Computed values

Compound & Space group & Functional & Result \\
\hline
Ga$_{2}$Te$_{2}$Se & Cc & r2SCAN+rVV10 & V$_{zz}$ at the Se nucleus -33.3 ×10²¹ V/m²; η$_{Q}$(Se) 0.44 \\
ScZr$_{5}$ & P$\bar{6}$2m & r2SCAN & average net Bader charge per Sc atom 1.17 e; average net Bader charge per Zr atom -0.22 e \\
Ba$_{5}$In$_{2}$Al$_{2}$IrO$_{13}$Cl & P6$_{3}$/mmc & r2SCAN & effective mass of electrons in the (001) plane 5.2 m_0 \\
CsLiZrSe$_{3}$ & P2$_{1}$/m & r2SCAN+rVV10 & conduction-band effective mass 0.96 m_0 \\